Q: What does DFT-r2SCAN give for Ru on Si's site in zinc-blende GeSi [F-43m] (ordered model, neutral)?
A: The distance from Ru to Ge (the 4 nearest Ge) is 2.38 Å and the stretching force constant between Ru and Ge (the 4 nearest Ge) is 9.9 eV/Å².